Crystal  Case  Method  Remark  C_Q(¹¹⁵In) [MHz]
melt-quenched amorphous InGaZnO4 (quench rate 270 K/ps)  In atom (bonded to 6 O at 2.12 to 2.38 Å), pristine, quenched model 6  LAK on r2SCAN geometries  such values missed their lab check, which had only other elements; a learned potential made the glass  -220